DFT results

CHGNet 0.3.0 (machine-learned potential) predicts that SrCaHf2O6 in P4/mmm (at 3 GPa) has a volume of 14 Å³/atom.
SevenNet-0 (machine-learned potential) predicts that indium gallium arsenide (InGa3As4) in Amm2 (remark: without LO-TO splitting) has a highest zone-center phonon frequency of 218 cm-1.